| crystal | system | theory | IAO charge on Ga [e] | intrinsic atomic orbital charge on the triethanolamine ligand [e] | average IAO charge per water ligand [e] | partial charge on the most positive H atom from intrinsic atomic orbital analysis [e] |
|---|---|---|---|---|---|---|
| [Ga(C6H15NO3)(H2O)5]³⁺(aq) | octahedral, singlet, ligand bound by 1 alcohol O, protonated at alcohol O ×2 and amine N; ligand, in any protonation state: triethanolamine | ωB97M-V/SMD//B3LYP-D4 with no outer waters | 1.35 | 0.63 | 0.20 | 0.450 |